DFT results

PBEsol predicts that CaLaAlSi2 [Pnma] has a formation energy of -0.57 eV/atom.
r²SCAN+rVV10 predicts that Ag3AuIn2Ga2Te8 [P-4, No. 81] has a formation energy of -0.29 eV/atom.